Calculated properties

formula	method	remark	result
Ta2N(10-10)/BeS(110) junction	r2SCAN+rVV10	this method failed a lab check: work of separation	work of separation 1.98 J/m²
Fddd Ag2SO4(001) on I4/mmm Ba2ZrO4(001)	r2SCAN+rVV10	-	work of separation 0.757 J/m²; smallest cross-interface atomic separation 2.10 angstrom; interface dipole 1.84 eV
CaGa4O7(100)/SiSe2(110) junction	r2SCAN+rVV10	-	work of separation 0.311 J/m²; smallest cross-interface atomic separation 3.01 angstrom; interface dipole 0.489 eV
YMg(110)/InGaZnO4(11-20) junction	r2SCAN+rVV10	this method failed a lab check: work of separation	work of separation 2.89 J/m²
P42/mnm TiO2(100) on P42/mnm MnO2(100)	r2SCAN+rVV10	-	work of separation 3.00 J/m²; smallest cross-interface atomic separation 1.89 angstrom; interface dipole -0.189 eV
FeSi2(010)/InF3(10-14) junction	r2SCAN+rVV10	-	work of separation 1.53 J/m²; smallest cross-interface atomic separation 1.66 angstrom
Mo-terminated MoC(0001) (tungsten carbide type)/Zn(0001) interface	r2SCAN+rVV10	-	work of separation 3.02 J/m²; work of adhesion (capped at twice the metal surface energy) 1.15 J/m²; contact angle (CA) 0 °; interfacial distance 2.24 angstrom
NiF2(100)/ScPdSb(110) junction	r2SCAN+rVV10	-	work of separation 1.04 J/m²; smallest cross-interface atomic separation 2.07 angstrom; interface dipole 1.53 eV